Calculated properties

crystal	case	theory	remark	O 1s binding energy shift with respect to the same atom without the defect [eV]	initial-state contribution to the O 1s core-level shift relative to the same atom without the defect [eV]	contribution of final-state screening to the oxygen 1s XPS shift compared with the same atom without the defect [eV]
bilayer of a-HfO2 on top of a-InGa3Zn2O8	O atom (bonded to 1 H at 0.97 Å and 2 Hf at 2.15 to 2.18 Å; bonded to the added H; 0.1 Å into the amorphous InGa3Zn2O8 from the interface) at an O vacancy with added 2 H (charge +4; 1.0 Å into the amorphous HfO2 from the interface) in a stack	PBEsol ΔSCF on HSE06 geometries	atoms' shifts narrowly missed their lab check; one small model of the interface; includes a wider rearrangement of the stack; the passivant doesn't stay bonded at the defect	2.32	1.54	0.78